hexagonal Fe2SSe (P-6m2, #187), pressurized to 2 GPa / r2SCAN+SOC / density of electronic states g(E) within roughly 0.2 eV on either side of the Fermi level: 0.857 states/eV per atom / Fermi-surface average of vF: 2.709 10⁵ m/s